Calculated properties

At the r2SCAN shifted to the HSE06 gap level, F3In2 [P-1, #2] shows an index of refraction at 589 nm of 1.77.

According to r2SCAN meta-GGA, IrSb3 [Im-3, #204] (at 300 K) has a cubic anharmonic force as a percentage of the harmonic force at classical thermal displacements of 13, a percent of heat-carrying phonon scattering due to four-phonon processes of 3 and a Wigner coherence term as a percentage of total κL of 1.

At the r2SCAN + SOC level, Ge7Si25 [P1] (remark: The undoped crystal's own electrons and holes change the coefficient by 10 μV/K or more up to 10¹⁸ per cm³ at 600 K and up to 10¹⁹ at 900 K, and the second set's often at heavier doping and lower temperature too. Those values hang on the gap, and on giving electrons and holes the same relaxation time. r2SCAN usually makes a gap too narrow. HSE06 gives these bands a gap of 1.03 eV) shows an undoped conductivity σ divided by scattering time τ at 300 K of 5.8e-06 ×10¹⁸ per Ω m s.

According to r2SCAN + SOC, FeMgSb [P4/nmm, #129] has an orbital contribution to the Fe magnetic moment with spins oriented along the c axis of 0.089 Bohr magnetons, an orbital contribution to the Sb magnetic moment with spins oriented along the c axis of 0.005 Bohr magnetons, a μ_orb of Fe (spins ∥ [1 −1 0]) of 0.075 Bohr magnetons and a μ_orb of Sb (spins ∥ [1 −1 0]) of 0.003 Bohr magnetons.

At the r2SCAN with HSE06 band edges level, a native K interstitial in KO2Tl [R-3m, #166] (in the growth that favours it most) shows an E_form at the VBM (q = +1) of 1.00 eV and an E_form at the VBM (q = 0) of 3.05 eV.

According to r2SCAN meta-GGA, a neutral Y vacancy in YSc4Al5 [P4/mmm] (Y-rich) (remark: ends as Sc on Y's site beside a vacancy of Sc) has a formation enthalpy of 1.2 eV.

At the r2SCAN + SOC level, Na2Co2MnO6 [C2/m] shows a magnetocrystalline anisotropy energy per unit volume of 0.034 MJ/m³ and a magnetic anisotropy ΔE of 0.024 meV per magnetic atom.

According to r2SCAN+rVV10, YH2(110) on LaSb5O12(10-14) has an interface dipole Δ of -3.42 eV.

At the r2SCAN + SOC level, P2S6SbTl [P2_1, #4] shows a ratio of electrical conductivity to relaxation time along the highest-conductivity axis at 900 K without doping of 2e-05 ×10¹⁸ per Ω m s, a second-highest principal conductivity over scattering time at 900 K without doping of 2e-05 ×10¹⁸ per Ω m s and a relaxation-time-normalized conductivity at 900 K (undoped, third-highest principal value) of 1.7e-05 ×10¹⁸ per Ω m s.

According to r2SCAN+rVV10 with HSE06 band edges, VNi3(001)/PbClF(001) (remark: this method failed a lab check: a barrier's change between two metals on one substrate) has an n-type Schottky barrier of 0.76 eV.

In experiments on CuS2Sb (Pnma), the smallest direct gap is 1.6 eV (300 K, optical absorption). At the G0W0 from HSE06 level, chalcostibite CuS2Sb (on the r2SCAN+rVV10 structure) shows a calculated smallest valence-to-conduction band separation at the same k-point of 1.82 eV.

According to r2SCAN meta-GGA, Ba2Ag [Pnma] has a total density of states (TDOS) at EF of 0.78 per eV per atom and a γ_bare of 5.49 mJ/(mol K²).

At the r2SCAN meta-GGA level, ordered Hg0.2Cd0.8O [I4/m, #87] shows an electric field gradient (EFG) Vzz at mercury nuclei of -6.33 ×10²¹ V/m², a Hg-site field-gradient asymmetry parameter of 0.00, an absolute value of the nuclear quadrupole coupling constant of mercury of 59.3 MHz and a position of the highest-frequency peak in the mercury NQR spectrum of 29.6 MHz.

According to r2SCAN meta-GGA, HgTi [P4/mmm, #123] has an electric field gradient (EFG) Vzz at mercury nuclei of -24.9 ×10²¹ V/m² and a Hg-site field-gradient asymmetry parameter of 0.00.

At the r2SCAN with HSE06 band edges level, a Pb dopant on a Bi site in BiLuO3 [C2/c, #15] shows an ε(0/+) − Ev of 1.13 eV, an Ec − ε(0/+) of 2.97 eV, an ε(−/0) − Ev of 1.18 eV and an Ec − ε(−/0) of 2.92 eV.

According to HSE06 hybrid DFT, Ag4F8In [R-3m, #166] has a magnitude of the largest Ag magnetic moment within atomic spheres of 0.23 Bohr magnetons and a magnitude of the largest F magnetic moment within atomic spheres of 0.12 Bohr magnetons.

At the r2SCAN+U level, Co2EuGa3 [Cmcm, #63] shows a Neel temperature of 439 K and a lowest magnon propagation speed of 3.7 km s⁻¹.

According to r2SCAN+rVV10, A15 W(111) on KTbS2(0001) has a shortest interfacial contact distance of 3.42 Å and an interface dipole Δ of 2.49 eV.

According to r2SCAN meta-GGA, an a-Al0.8La0.2O1.5 gate dielectric on Ge (remark: a learned potential made the glass; this method failed its lab check) has a volumetric mass density of the gate dielectric of 3.713 g cm⁻³ and an ε∞ of the gate dielectric of 2.930.

At the r2SCAN + SOC level, CdO6Sr2U [P2_1/c, #14] shows a Seebeck coefficient S of the undoped material at 900 K of 1131 uV/K.

According to r2SCAN with HSE06 band edges, a native Cd interstitial in Cd2O3Zn [Imm2, #44] (in the growth that favours it most) (remark: further charges may be stable) has a defect formation energy E^f for a mid-gap Fermi level of -0.54 eV.

At the r2SCAN + SOC level, GdLaO2Te [I4mm, #107] shows an orbital contribution to the Gd magnetic moment with spins oriented along the c axis of 0.019 Bohr magnetons and a μ_orb of Gd (spins ∥ [110]) of 0.016 Bohr magnetons.

At the r2SCAN+rVV10 level, C22H42Si2 [P-1] shows an average C Bader charge of -0.24 e.

According to HSE06 + SOC, holes in Al2Mg2Se3Te2 [P-3m1, #164] has a maximum power factor per unit relaxation time (PF/τ) at 600 K of 18 ×10¹⁰ W/(m K² s).

At the r2SCAN meta-GGA level, ErSi on GaN(000-1) shows an interfacial energy of 0.53 J/m^2.

At the r2SCAN+rVV10 level, Ba7S5Se [Cmcm, #63] shows a heat of formation of -2.2 eV/atom.

At the r2SCAN + SOC level, Ge2MnZr6 [P-62m, #189] shows an orbital contribution to the Mn magnetic moment with spins oriented along the c axis of -0.006 Bohr magnetons and a mL(Mn) with spins along the a direction of -0.007 Bohr magnetons.

According to r2SCAN with HSE06 band edges, a H interstitial in Na2O7P2Pd [C2/c, #15] has an Ec − ε(−/0) of 1.07 eV.

According to r2SCAN + SOC, CrNiAs [P-62m] has a magnetocrystalline anisotropy energy per unit volume of -0.23 MJ/m³ and a magnetic anisotropy ΔE of -0.057 meV per magnetic atom.

At the r2SCAN meta-GGA level, Ce2P4Rh3Ru [P-4m2, #115] shows a Ce-5d N(EF) per eV per Ce atom of 0.31, a Ce-4f N(EF) per eV per Ce atom of 1.66, a Ru-4d N(EF) per eV per Ru atom of 0.46, a Rh-4d N(EF) per eV per Rh atom of 0.23 and a P-3p N(EF) per eV per P atom of 0.20.

At the r2SCAN with HSE06 band edges level, a La dopant on a Ba site in BaBe2O7Si2 [Pmn2_1, #31] (in the growth that favours it most) (remark: further charges may be stable) shows an E_form at the VBM (q = +1) of -3.73 eV.

At the HSE06 + SOC level, holes in Ga6O14Sr5 [P2_1/c, #14] (remark: The holes are so heavy that they may hop rather than move in bands, which the calculation assumes) shows a maximum power factor per unit relaxation time (PF/τ) at 300 K of 4.5 ×10¹⁰ W/(m K² s) and a maximum power factor per unit relaxation time (PF/τ) at 900 K of 4.3 ×10¹⁰ W/(m K² s).